Calculated properties

Within HSE06, a substitutional C impurity at the N site (C$_\text{N}$) in hexagonal boron nitride (spin-polarized, total moment 1 μB at charge state 0 and 0 μB at charge state -1) (remark: such energies were too low in their lab check) is found to have an E$_{em}$ for electron capture at q = 0 (vertical, if radiative) of 2.70 eV, a vertical optical ionization energy, electron to the conduction band, initial charge state -1 of 3.53 eV, a vertical transition energy for radiative hole capture, initial charge state -1 of 2.01 eV and a vertical photoionization energy for hole emission from charge state 0 of 2.85 eV.

A vacancy of Y in cubic Y2O3 (Ia-3) (on the Y site with 6 O neighbours at a mean 2.28 Å, net spin 3 μB at charge +2 and 2 μB at charge +1) was studied in HSE06 (remark: the spin is unsure; such energies were too low in their lab check), where its E$_{em}$ for electron capture at q = +2 (vertical, if radiative) equals 3.77 eV.

A Mg–H defect pair (Mg$_\text{Hf}$–H$_\text{i}$) in ordered Hf$_{0.5}$Zr$_{0.5}$O$_{2}$ (No. 7) (μ$_{tot}$(q = 0) = 1 μB, μ$_{tot}$(q = -1) = 0 μB, q = 0 in a metastable atomic configuration) was studied in HISS (remark: one charge is never the lowest (negative U); such values missed their lab check), where its E$_{em}$ for electron capture at q = 0 (vertical, if radiative) equals 3.43 eV.

A substitutional C impurity at the O site (C$_\text{O}$) in hexagonal lanthanum oxide (No. 164) (μ$_{tot}$(q = +5) = 1 μB, μ$_{tot}$(q = +4) = 0 μB, q = +4 in a metastable atomic configuration) was studied in HISS (remark: one charge is never the lowest (negative U); an unsure charge correction; the host also self-traps holes; such values missed their lab check), where its vertical transition energy for radiative hole capture, initial charge state +4 equals 1.25 eV and its vertical photoionization energy for hole emission from charge state +5 equals 4.60 eV.

Within r2SCAN, a substitutional Al impurity at the Sc site (Al$_\text{Sc}$) in cubic scandium oxide (No. 206) (Sc sublattice position coordinated by 6 O atoms, mean separation 2.12 Å, total spin magnetization 1 μB (charge state +1), 0 μB (charge state 0), metastable state of the 0 defect) (remark: such energies were too low in their lab check) is found to have an E$_{em}$ for electron capture at q = +1 (vertical, if radiative) of 3.21 eV and a vertical photoionization energy for hole emission from charge state +1 of 1.23 eV.

A Hf–vacancy defect pair (Hf$_\text{Al}$–V$_\text{N}$) in wurtzite aluminum nitride (No. 186) (spin-polarized, total moment 1 μB at charge state +1 and 2 μB at charge state 0) was studied in HSE06 (remark: such energies were too low in their lab check), where its E$_{em}$ for electron capture at q = +1 (vertical, if radiative) equals 1.52 eV, its vertical optical ionization energy, electron to the conduction band, initial charge state 0 equals 2.98 eV, its vertical transition energy for radiative hole capture, initial charge state 0 equals 2.61 eV and its vertical photoionization energy for hole emission from charge state +1 equals 4.08 eV.

Within HISS, W on Hf's site next to a vacancy of O in monoclinic HfO2 (P21/c) (on the O site with 4 Hf neighbours at a mean 2.20 Å, net spin 2 μB at charge +2 and 1 μB at charge +1, in a metastable form at charge +2) (remark: such values missed their lab check) is found to have an E$_{em}$ for electron capture at q = +2 (vertical, if radiative) of 1.61 eV and a vertical optical ionization energy, electron to the conduction band, initial charge state +1 of 3.97 eV.

Within HISS, an Al–C defect pair (Al$_\text{Si}$–C$_\text{Si}$) in β-silicon nitride (μ$_{tot}$(q = 0) = 1 μB, μ$_{tot}$(q = -1) = 0 μB, q = 0 in a metastable atomic configuration) (remark: such values missed their lab check) is found to have an E$_{em}$ for electron capture at q = 0 (vertical, if radiative) of 4.23 eV, a vertical optical ionization energy, electron to the conduction band, initial charge state -1 of 6.24 eV, a vertical transition energy for radiative hole capture, initial charge state -1 of 0.38 eV and a vertical photoionization energy for hole emission from charge state 0 of 2.39 eV.

Within HISS, a substitutional Os impurity at the Cd site (Os$_\text{Cd}$) in cubic cadmium telluride (spin-polarized, total moment 1 μB at charge state +1 and 2 μB at charge state 0) (remark: the spin is unsure; such values missed their lab check) is found to have an E$_{em}$ for electron capture at q = +1 (vertical, if radiative) of 0.66 eV, a vertical optical ionization energy, electron to the conduction band, initial charge state 0 of 1.25 eV, a vertical transition energy for radiative hole capture, initial charge state 0 of 0.60 eV and a vertical photoionization energy for hole emission from charge state +1 of 1.19 eV.

Within DD-r²SCAN, a substitutional Os impurity at the Ti site (Os$_\text{Ti}$) in rutile titanium dioxide (No. 136) (spin-polarized, total moment 1 μB at charge state +3 and 2 μB at charge state +2) (remark: depends on the cell's size; such values missed their lab check) is found to have an E$_{em}$ for electron capture at q = +3 (vertical, if radiative) of 1.56 eV and a vertical optical ionization energy, electron to the conduction band, initial charge state +2 of 3.03 eV.

Within HISS, a Li–F defect pair (Li$_\text{Zn}$–F$_\text{i}$) in IGZO (No. 10) (no cation disorder, net spin moment per supercell 1 μB in charge state -1 and 0 μB in charge state -2) (remark: the pair isn't bound at some charges; such values missed their lab check) is found to have an E$_{em}$ for electron capture at q = -1 (vertical, if radiative) of 0.36 eV, a vertical optical ionization energy, electron to the conduction band, initial charge state -2 of 3.38 eV, a vertical transition energy for radiative hole capture, initial charge state -2 of 0.67 eV and a vertical photoionization energy for hole emission from charge state -1 of 3.69 eV.

Within DD-r²SCAN, a substitutional Pd impurity at the Zr site (Pd$_\text{Zr}$) in monoclinic zirconia (spin-polarized, total moment 0 μB at charge state -2 and 1 μB at charge state -3) (remark: such values missed their lab check) is found to have an E$_{em}$ for electron capture at q = -2 (vertical, if radiative) of 0.23 eV and a vertical optical ionization energy, electron to the conduction band, initial charge state -3 of 2.89 eV.

A substitutional Rh impurity at the Ti site (Rh$_\text{Ti}$) in tetragonal strontium titanate (spin-polarized, total moment 2 μB at charge state +1 and 1 μB at charge state 0) was studied in r2SCAN (remark: depends on the cell's size; may include a distortion of the host itself; such energies were too low in their lab check), where its E$_{em}$ for electron capture at q = +1 (vertical, if radiative) equals 0.98 eV and its vertical photoionization energy for hole emission from charge state +1 equals 1.32 eV.

Within r2SCAN, an O self-interstitial (O$_\text{i}$) in beta-gallium oxide (No. 12) (μ$_{tot}$(q = 0) = 0 μB, μ$_{tot}$(q = -1) = 1 μB, q = 0 in a metastable atomic configuration) (remark: one charge is never the lowest (negative U); the host also self-traps holes; such energies were too low in their lab check) is found to have a vertical transition energy for radiative hole capture, initial charge state -1 of 0.24 eV.

Within HISS, a substitutional Cu impurity at the Ga site (Cu$_\text{Ga}$) in CuAu-type In$_{0.5}$Ga$_{0.5}$As (spin-polarized, total moment 1 μB at charge state -1 and 0 μB at charge state -2) (remark: such values missed their lab check) is found to have an E$_{em}$ for electron capture at q = -1 (vertical, if radiative) of 0.31 eV, a vertical optical ionization energy, electron to the conduction band, initial charge state -2 of 0.52 eV, a vertical transition energy for radiative hole capture, initial charge state -2 of 0.42 eV and a vertical photoionization energy for hole emission from charge state -1 of 0.63 eV.

Within DD-r²SCAN, a substitutional Hg impurity at the Ge site (Hg$_\text{Ge}$) in rutile germanium dioxide (No. 136) (spin-polarized, total moment 1 μB at charge state +1 and 2 μB at charge state 0) (remark: such values missed their lab check) is found to have an E$_{em}$ for electron capture at q = +1 (vertical, if radiative) of 3.05 eV, a vertical optical ionization energy, electron to the conduction band, initial charge state 0 of 4.96 eV and a vertical photoionization energy for hole emission from charge state +1 of 1.95 eV.

Interstitial Mo in alpha-Al2O3 (R-3c) (net spin 2 μB at charge +4 and 3 μB at charge +3) was studied in DD-r²SCAN (remark: the same atoms are lower as another defect; an unsure charge correction; such values missed their lab check), where its E$_{em}$ for electron capture at q = +4 (vertical, if radiative) equals 6.65 eV, its vertical optical ionization energy, electron to the conduction band, initial charge state +3 equals 9.09 eV, its vertical transition energy for radiative hole capture, initial charge state +3 equals 1.06 eV and its vertical photoionization energy for hole emission from charge state +4 equals 3.50 eV.

Within r2SCAN, Rh on Ga's site in zinc-blende GaP (F-43m) (net spin 0 μB at charge +2 and 1 μB at charge +1) (remark: one charge would lose its carrier to a band; such energies were too low in their lab check) is found to have an E$_{em}$ for electron capture at q = +2 (vertical, if radiative) of 1.69 eV and a vertical photoionization energy for hole emission from charge state +2 of 0.15 eV.

Within HSE06, a vacancy–H defect pair (V$_\text{Si}$–H$_\text{i}$) in 4H-silicon carbide (h configuration on the Si sublattice, M(q = 0) = 1 μ_B, M(q = -1) = 2 μ_B) (remark: may be a broken-symmetry spin state; the spin is unsure; such energies were too low in their lab check) is found to have an E$_{em}$ for electron capture at q = 0 (vertical, if radiative) of 1.42 eV, a vertical optical ionization energy, electron to the conduction band, initial charge state -1 of 1.96 eV, a vertical transition energy for radiative hole capture, initial charge state -1 of 1.18 eV and a vertical photoionization energy for hole emission from charge state 0 of 1.72 eV.

Within HSE06, a substitutional W impurity at the Ga site (W$_\text{Ga}$) in zincblende gallium arsenide (spin-polarized, total moment 2 μB at charge state +1 and 1 μB at charge state 0) (remark: the spin is unsure; such energies were too low in their lab check) is found to have an E$_{em}$ for electron capture at q = +1 (vertical, if radiative) of 0.36 eV, a vertical optical ionization energy, electron to the conduction band, initial charge state 0 of 0.50 eV, a vertical transition energy for radiative hole capture, initial charge state 0 of 0.85 eV and a vertical photoionization energy for hole emission from charge state +1 of 0.99 eV.

A substitutional Fe impurity at the Mg site (Fe$_\text{Mg}$) in rocksalt magnesium oxide (spin-polarized, total moment 5 μB at charge state +1 and 4 μB at charge state 0) was studied in DD-r²SCAN (remark: such values missed their lab check), where its E$_{em}$ for electron capture at q = +1 (vertical, if radiative) equals 3.14 eV, its vertical optical ionization energy, electron to the conduction band, initial charge state 0 equals 5.80 eV, its vertical transition energy for radiative hole capture, initial charge state 0 equals 2.82 eV and its vertical photoionization energy for hole emission from charge state +1 equals 5.48 eV.

A vacancy of Al in rhombohedral LaAlO3 (R-3c) (net spin 3 μB at charge +2 and 2 μB at charge +1) was studied in HISS (remark: the same atoms are lower as another defect; the spin is unsure; such values missed their lab check), where its E$_{em}$ for electron capture at q = +2 (vertical, if radiative) equals 3.48 eV and its vertical photoionization energy for hole emission from charge state +2 equals 2.68 eV.

Within HSE06, a substitutional Ca impurity at the In site (Ca$_\text{In}$) in bixbyite indium oxide (No. 206) (In site type: 6 × O at mean 2.18 Å, spin polarization 1 μB at q = 0 and 0 μB at q = -1) (remark: the same atoms are lower as another defect; such energies were too low in their lab check) is found to have an E$_{em}$ for electron capture at q = 0 (vertical, if radiative) of 0.77 eV.

Within HISS, a N–Sn defect pair (N$_\text{Si}$–Sn$_\text{Si}$) in diamond cubic silicon (No. 227) (spin-polarized, total moment 0 μB at charge state +1 and 1 μB at charge state 0) (remark: such values missed their lab check) is found to have an E$_{em}$ for electron capture at q = +1 (vertical, if radiative) of 0.33 eV, a vertical optical ionization energy, electron to the conduction band, initial charge state 0 of 0.97 eV, a vertical transition energy for radiative hole capture, initial charge state 0 of 0.45 eV and a vertical photoionization energy for hole emission from charge state +1 of 1.10 eV.